Simulation summary

MACE-MPA-0+D3(BJ) (machine-learned potential) gives BaPbSr2Ti4O12 [#123] (remark: doubtful: the cell and its end members may not have kept one structure) an alloy formation enthalpy from the P4/mmm parent compounds BaSrTi2O6 and PbSrTi2O6 of -3.200 meV atom⁻¹.